Simulation summary

When an O vacancy with added N near the interface of orthorhombic Hf0.5Zr0.5O2(100) on amorphous Al2O3 (a-Al2O3 side of interface 1, d = 0.7 Å) is calculated with HSE (remark: one site in one model), the net spin moment of the cell at charge 0 is 1 μB, the closest-neighbor bond length of the N atom, to Al, charge state 0 is 1.877 Å, the IAO partial charge on N (charge state 0) is -0.75 e and the Hirshfeld spin population of the most spin-polarized atom, N, charge state 0 is 0.70 μB.
We ran HSE on an O vacancy near the interface of Al2O3 on Si(001) (6.7 Å into the amorphous Al2O3 from interface 2, the lower (001) face of Si against Al2O3, at a site bonded to 3 Al) (remark: one site in one model) and found that its net spin moment of the cell at charge 0 is 0.00 μB and its shortest Al-Al distance across the vacancy in charge state 0 is 2.82 Å.